| Crystal | Space group | Case | Method | Result |
|---|---|---|---|---|
| CsY4BiTe4 | R3m | spin-orbit: if heavy | the Boltzmann equation for a metal (on r2SCAN's electron-phonon coupling, with PBEsol's spin-orbit correction) | r2SCAN electron-phonon resistivity at room temperature, SOC-corrected where applicable 67.40 μΩ-cm; r2SCAN electron-phonon resistivity at room temperature in the lowest-resistivity direction, including any SOC correction 45.15 μΩ-cm; maximum-to-minimum directional resistivity ratio from r2SCAN with any spin-orbit coupling correction 100.27; r2SCAN electron mean free path at room temperature, including any spin-orbit correction 4.9 nm; Drude relaxation time at room temperature (r2SCAN, with any spin-orbit correction) 8.7 fs; 300 K resistivity of 8-nm-wide square nanowires from r2SCAN, corrected for spin-orbit interaction where applicable 60.8 μΩ-cm |
| TiSiAs | P4/nmm, #129 | spin-orbit: if heavy | phonons alone in r2SCAN, at 300 K | r2SCAN electron-phonon resistivity at room temperature, SOC-corrected where applicable 22.25 μΩ-cm; r2SCAN electron mean free path at room temperature, including any spin-orbit correction 7.6 nm |
| Ti3N | R-3c, #167 | spin-orbit: if heavy | phonons alone in r2SCAN, at 300 K | r2SCAN electron-phonon resistivity at room temperature, SOC-corrected where applicable 80.97 μΩ-cm; r2SCAN electron mean free path at room temperature, including any spin-orbit correction 2.0 nm |
| ScSiTe | P-3m1 | spin-orbit: if heavy | the Boltzmann equation for a metal (on r2SCAN's electron-phonon coupling, with PBEsol's spin-orbit correction) | r2SCAN electron-phonon resistivity at room temperature, SOC-corrected where applicable 43.64 μΩ-cm; phonon contribution to the resistivity at room temperature along the best-conducting axis 29.70 μΩ-cm; electrical resistivity anisotropy ratio (max/min) 23.74; r2SCAN electron mean free path at room temperature, including any spin-orbit correction 9.4 nm; Drude relaxation time at room temperature (r2SCAN, with any spin-orbit correction) 12.7 fs; 300 K resistivity of 8-nm-wide square nanowires from r2SCAN, corrected for spin-orbit interaction where applicable 48.7 μΩ-cm |
| Sr9O7 | P-6m2, #187 | spin-orbit: if heavy | phonons alone in r2SCAN, at 300 K | r2SCAN electron-phonon resistivity at room temperature, SOC-corrected where applicable 67.55 μΩ-cm; r2SCAN electron mean free path at room temperature, including any spin-orbit correction 13.7 nm |
| Ca3AsSe | P3m1, #156 | spin-orbit: if heavy | phonons alone in r2SCAN, at 300 K | r2SCAN electron-phonon resistivity at room temperature, SOC-corrected where applicable 154.07 μΩ-cm; r2SCAN electron mean free path at room temperature, including any spin-orbit correction 4.2 nm |
| LaSnBi | Cmcm, #63 | spin-orbit: if heavy | the Boltzmann equation for a metal (on r2SCAN's electron-phonon coupling, with PBEsol's spin-orbit correction) | r2SCAN electron-phonon resistivity at room temperature, SOC-corrected where applicable 36.92 μΩ-cm; r2SCAN electron-phonon resistivity at room temperature in the lowest-resistivity direction, including any SOC correction 24.44 μΩ-cm; maximum-to-minimum directional resistivity ratio from r2SCAN with any spin-orbit coupling correction 7.48; r2SCAN electron mean free path at room temperature, including any spin-orbit correction 7.8 nm; Drude scattering time τ at room temperature 11.0 fs; 300 K resistivity of 8-nm-wide square nanowires from r2SCAN, corrected for spin-orbit interaction where applicable 49.6 μΩ-cm |
| Zr2Si | I4/mcm | spin-orbit: if heavy | phonons alone in r2SCAN, at 300 K | r2SCAN electron-phonon resistivity at room temperature, SOC-corrected where applicable 20.45 μΩ-cm; r2SCAN electron mean free path at room temperature, including any spin-orbit correction 9.9 nm |
| Zr2AlC MAX phase | - | spin-orbit: if heavy | phonons alone in r2SCAN, at 300 K | r2SCAN electron-phonon resistivity at room temperature, SOC-corrected where applicable 23.47 μΩ-cm; r2SCAN electron mean free path at room temperature, including any spin-orbit correction 8.5 nm |
| CsZn2Sb2 | I4/mmm, #139 | spin-orbit: if heavy | the Boltzmann equation for a metal (on r2SCAN's electron-phonon coupling, with PBEsol's spin-orbit correction) | r2SCAN electron-phonon resistivity at room temperature, SOC-corrected where applicable 36.57 μΩ-cm; phonon contribution to the resistivity at room temperature along the best-conducting axis 24.45 μΩ-cm; electrical resistivity anisotropy ratio (max/min) 184.68; r2SCAN electron mean free path at room temperature, including any spin-orbit correction 8.4 nm; Drude relaxation time at room temperature (r2SCAN, with any spin-orbit correction) 9.8 fs; 300 K resistivity of 8-nm-wide square nanowires from r2SCAN, corrected for spin-orbit interaction where applicable 34.1 μΩ-cm |
| Y4Bi3Te3 | P4mm, #99 | spin-orbit: if heavy | the Boltzmann equation for a metal (on r2SCAN's electron-phonon coupling, with PBEsol's spin-orbit correction) | r2SCAN electron-phonon resistivity at room temperature, SOC-corrected where applicable 26.16 μΩ-cm; phonon contribution to the resistivity at room temperature along the best-conducting axis 17.53 μΩ-cm; electrical resistivity anisotropy ratio (max/min) 97.54; r2SCAN electron mean free path at room temperature, including any spin-orbit correction 12.5 nm; Drude relaxation time at room temperature (r2SCAN, with any spin-orbit correction) 13.8 fs; 300 K resistivity of 8-nm-wide square nanowires from r2SCAN, corrected for spin-orbit interaction where applicable 50.8 μΩ-cm |
| Sc2SiBSe | R3m, #160 | spin-orbit: if heavy | phonons alone in r2SCAN, at 300 K | r2SCAN electron-phonon resistivity at room temperature, SOC-corrected where applicable 15.67 μΩ-cm; r2SCAN electron mean free path at room temperature, including any spin-orbit correction 12.2 nm |
| YThN2 | I41/amd, #141 | spin-orbit: if heavy | the Boltzmann equation for a metal (on r2SCAN's electron-phonon coupling, with PBEsol's spin-orbit correction) | r2SCAN electron-phonon resistivity at room temperature, SOC-corrected where applicable 14.29 μΩ-cm; r2SCAN electron-phonon resistivity at room temperature in the lowest-resistivity direction, including any SOC correction 13.99 μΩ-cm; maximum-to-minimum directional resistivity ratio from r2SCAN with any spin-orbit coupling correction 1.07; r2SCAN electron mean free path at room temperature, including any spin-orbit correction 9.6 nm; Drude scattering time τ at room temperature 10.8 fs; 300 K resistivity of 8-nm-wide square nanowires from r2SCAN, corrected for spin-orbit interaction where applicable 27.7 μΩ-cm |
| ZrPd2Be3 | P6/mmm | spin-orbit: if heavy | phonons alone in r2SCAN, at 300 K | r2SCAN electron-phonon resistivity at room temperature, SOC-corrected where applicable 39.85 μΩ-cm; r2SCAN electron mean free path at room temperature, including any spin-orbit correction 3.5 nm |
| Be12BC5 | P-3m1, #164 | spin-orbit: if heavy | phonons alone in r2SCAN, at 300 K | r2SCAN electron-phonon resistivity at room temperature, SOC-corrected where applicable 23.51 μΩ-cm; r2SCAN electron mean free path at room temperature, including any spin-orbit correction 21.0 nm |
| Mg8Cu2AgIn3 | P4/mmm, #123 | spin-orbit: if heavy | phonons alone in r2SCAN, at 300 K | r2SCAN electron-phonon resistivity at room temperature, SOC-corrected where applicable 7.95 μΩ-cm; r2SCAN electron mean free path at room temperature, including any spin-orbit correction 15.0 nm |
| MgZr3N4 | Pm-3m, #221 | spin-orbit: if heavy | phonons alone in r2SCAN, at 300 K | r2SCAN electron-phonon resistivity at room temperature, SOC-corrected where applicable 16.82 μΩ-cm; r2SCAN electron mean free path at room temperature, including any spin-orbit correction 8.1 nm |
| MgRhAl4 | Pmma, #51 | spin-orbit: if heavy | phonons alone in r2SCAN, at 300 K | r2SCAN electron-phonon resistivity at room temperature, SOC-corrected where applicable 16.79 μΩ-cm; r2SCAN electron mean free path at room temperature, including any spin-orbit correction 13.1 nm |
| Y4SiSe3 | Pm-3m, #221 | spin-orbit: if heavy | phonons alone in r2SCAN, at 300 K | r2SCAN electron-phonon resistivity at room temperature, SOC-corrected where applicable 25.70 μΩ-cm; r2SCAN electron mean free path at room temperature, including any spin-orbit correction 8.0 nm |
| LiTi4N4 | I4/m | spin-orbit: if heavy | phonons alone in r2SCAN, at 300 K | r2SCAN electron-phonon resistivity at room temperature, SOC-corrected where applicable 21.29 μΩ-cm; r2SCAN electron mean free path at room temperature, including any spin-orbit correction 6.3 nm |
| VRuB4 | Pmmn | spin-orbit: if heavy | phonons alone in r2SCAN, at 300 K | r2SCAN electron-phonon resistivity at room temperature, SOC-corrected where applicable 18.41 μΩ-cm; r2SCAN electron mean free path at room temperature, including any spin-orbit correction 8.4 nm |
| YZr3B8 | P6/mmm | spin-orbit: if heavy | phonons alone in r2SCAN, at 300 K | r2SCAN electron-phonon resistivity at room temperature, SOC-corrected where applicable 10.30 μΩ-cm; r2SCAN electron mean free path at room temperature, including any spin-orbit correction 23.6 nm |
| Li6Al2Si | P-3m1, #164 | spin-orbit: if heavy | phonons alone in r2SCAN, at 300 K | r2SCAN electron-phonon resistivity at room temperature, SOC-corrected where applicable 21.87 μΩ-cm; r2SCAN electron mean free path at room temperature, including any spin-orbit correction 10.2 nm |
| Ti9Ge4Si3 | I-42m, #121 | spin-orbit: if heavy | phonons alone in r2SCAN, at 300 K | r2SCAN electron-phonon resistivity at room temperature, SOC-corrected where applicable 61.66 μΩ-cm; r2SCAN electron mean free path at room temperature, including any spin-orbit correction 5.5 nm |